Within PET-OMat-S (machine-learned potential), GaBP2 (P3m1) is found to have a lowest optical phonon at the zone centre (negative if imaginary) of 124.8 cm⁻¹. Within PBEsol, ordered In0.5Ga0.5Sb (P3m1) (+2% biaxial (0001) strain at constant perpendicular cell length) is found to have a lowest optical phonon at the zone centre (negative if imaginary) of 32.25 cm⁻¹.